First-principles data

- Sr2CaB2N4 [R-3m]: r2SCAN ΔE_f -1.32 eV atom⁻¹